Computed values

## C8H2Cl4O4 (space group C2/m)
r²SCAN+rVV10 results
remark: doubtful
m_e*: 2.09 m0

## Zn3STe2 (space group P3m1), -0.5% axial strain in the [1-100] direction
GLLB-SC results
m_e*: 0.15 m0

## scandium gallium aluminum nitride ScGa2AlN4 (space group Pm), under 6 GPa
r²SCAN+rVV10 results
m_e*: 0.29 m0

## rubidium magnesium antimonide RbMg4Sb3 (space group P4/mmm), -1% axial strain in the [001] direction
r²SCAN results
m_e*: 0.37 m0

## TiBr2I2 (space group Cmmm), under +5.4% shear between [001] and [100]
HSE06+D3 results
remark: doubtful
m_e*: 0.68 m0

## B2PAs (space group I-42d)
GFN1-xTB (tight binding) results
remark: doubtful
m_e*: 0.38 m0

## SiH8 (space group I-4m2), under 0.5 GPa
GLLB-SC results
remark: doubtful
m_e*: 1.15 m0

## Al4TeSe2S (space group P3m1)
r²SCAN+D3(BJ) results
m_e*: 0.48 m0

## yttrium scandium aluminum nitride Y2ScAlN4 (space group C2/m)
LAK results
m_e*: 0.30 m0

## C3H9Br2ISe (space group C2/c)
r²SCAN results
remark: doubtful
m_e*: 5.44 m0

## Al7InAs7P (space group Cm), biaxial ε_∥ = +1.5%, (100) plane
GGA-PBEsol results
remark: doubtful
m_e*: 0.33 m0

## C6H14F2N2O10Sn2 (space group P-1), under 3 GPa
rev-vdW-DF2 results
remark: doubtful
m_e*: 2.10 m0